| Crystal | Space group | Theory | Slack-model lattice thermal conductivity κL at 300 K [W/(m·K)] |
|---|---|---|---|
| ThAl₄C₄ (thorium aluminum carbide) | I4/m | Slack's formula on r2SCAN's elastic constants | 31.5 |
| Bi2CuO4 | P4/ncc | Slack's formula on r2SCAN+U's elastic constants | 0.9 |